r2SCAN gives Cs₄NaSnWO₃F₉ in #160 a ΔEf of -2.87 eV/atom.